Calculated properties

compound	space group	functional	remark	γ_surf [J m⁻²]
orthorhombic Ti3Nb13 (122) surface	Amm2, #38	r2SCAN	-	2.27
orthorhombic Sc3Ag4Al4 (114) surface	Immm, #71	r2SCAN	-	1.24
orthorhombic Y5Sn4 (201) surface	Cmce, #64	r2SCAN	-	1.14
monoclinic TiNb5C5 (20-1) surface	C2/m, #12	r2SCAN	-	1.93
trigonal Sr17Cu18CdP18 (01-11) surface	P-3m1, #164	r2SCAN	-	0.93
tetragonal MnIrO4 (301) surface	I41md, #109	r2SCAN	may be polar	1.74
pyrochlore terbium stannate (331) surface	-	r2SCAN	may be polar	1.58
orthorhombic TiV2Mo3B4 (131) surface	Amm2, #38	r2SCAN	-	3.36
tetragonal Zr3Ge (001) surface	P42/n, #86	r2SCAN	-	1.78
monoclinic Ag5Cd3 (111) surface	C2/m, #12	r²SCAN+rVV10	-	1.15
cubic LaPtSi (210) surface	P213, #198	r2SCAN	-	1.29
alpha-NaFeO2-type KCeS2 (0001) surface	-	r2SCAN	-	0.51
rhombohedral MgZnTi2O6 (01-15) surface	R3, #146	r²SCAN+rVV10	-	1.45
triclinic Mg4GeN4 (101) surface	P-1, #2	r2SCAN	-	1.64
tetragonal AgCu7P8N16 (101) surface	I-4, #82	PBEsol	may be polar	1.63
hexagonal LiPdSi (0001) surface	P63/mmc, #194	r2SCAN	-	0.73